DFT results

Within optB88-vdW, orthorhombic Mo2CoAg (Pmm2) is found to have a D(E) averaged from about 0.2 eV below to about 0.2 eV above E_F of 0.896 states/eV per atom and a mean carrier speed at the Fermi energy of 3.119 10⁵ m/s.
trigonal ZnSnSe (P3m1) was studied in OFR2, where its D(E) averaged from about 0.2 eV below to about 0.2 eV above E_F equals 0.339 states/eV per atom and its mean carrier speed at the Fermi energy equals 8.351 10⁵ m/s.
Within HSE06 hybrid DFT, rhombohedral Sr4IrAg3 (R-3m) is found to have a D(E) averaged from about 0.2 eV below to about 0.2 eV above E_F of 0.453 states/eV per atom, a G_Hill of 15.83 GPa, an E_Hill of 41.02 GPa, a C11 of 53.08 GPa, a C12 of 27.69 GPa and a C13 of 18.91 GPa.
Within DFT (PBEsol), monoclinic Cu3Al5 (C2/m) (at 16 GPa) is found to have a D(E) averaged from about 0.2 eV below to about 0.2 eV above E_F of 0.313 states/eV per atom.